{"compound": "Cs2KRbAg2Sb2", "space_group": "Pm", "method": "DFT-LDA", "remark": "doubtful: it includes the strain energy of another functional's geometry", "mixing energy relative to CsRbAgSb and CsKAgSb in the Ama2 structure [meV atom⁻¹]": -0.401}